RPBE predicts that Mg diffusion along the Σ5 (310)[001] symmetric tilt grain boundary in bcc Mo (remark: the same calculation in r2SCAN missed its lab check) has a ΔE for moving the solute from its most stable bulk Mo site to the segregation site (negative = downhill) of -0.22 eV.